{"formula": "MnAu₄Ag", "sg": "P4/mmm, no. 123", "case": "(101) face, d_slab = 6.3 Å", "xc": "DFT-r2SCAN", "remark": "not the ground state", "magnetization M [μB/atom]": 0.76}
{"formula": "NaMoF₆", "sg": "Fm-3m, no. 225", "case": "(001) face, d_slab = 12.5 Å", "xc": "DFT-PBEsol", "magnetization M [μB/atom]": 0.12}
{"formula": "hexagonal perovskite RbCoCl₃", "xc": "DFT-r2SCAN", "magnetization M [μB/atom]": 0.60}
{"formula": "Co5Ga4Al", "sg": "P4/mmm", "case": "(101) surface, 11.1 Å film", "xc": "DFT-r2SCAN", "remark": "doubtful", "magnetization M [μB/atom]": 0.25}
{"formula": "LiCrSe2", "sg": "R-3m", "case": "(11-20) surface, 14.6 Å film", "xc": "r²SCAN+rVV10", "magnetization M [μB/atom]": 0.75}
{"formula": "Ti₂FeCoSb₂", "sg": "I-42d, no. 122", "xc": "GAM", "magnetization M [μB/atom]": 0.15}
{"formula": "CeRhPb", "sg": "P-62m", "xc": "DFT-PBEsol", "magnetization M [μB/atom]": 0.04}
{"formula": "VSn₂TaSe₈", "sg": "P2/m, no. 10", "xc": "vdW-DF-cx", "magnetization M [μB/atom]": 0.08}